compound & space group & functional & E_mix (ref. Cu2ZnSnSSe3 and Cu2ZnSnSTe3, both P1) [meV atom⁻¹] \\
\hline
Cu2 S1 Se2 Sn1 Te1 Zn1 & #1 & rev-vdW-DF2 & 3.680 \\